Formula, Symmetry, System, Method, Remark, Eigenvalue of A(²⁹Si) closest to zero [MHz], ²⁹Si principal hyperfine coupling constant (intermediate in magnitude) [MHz], ²⁹Si principal hyperfine coupling constant of largest magnitude [MHz]
diamond cubic Si, Fd-3m, "B on Si's site next to interstitial Mn, charge 0, spin 2, about Cs symmetry, nucleus: Si with 4 Si at 2.35 to 2.36 Å, 4.8 Å from the atom with the most spin, mean of 2 alike", HSE06, the isotropic part lacks core polarization, -3.10, -3.20, -5.34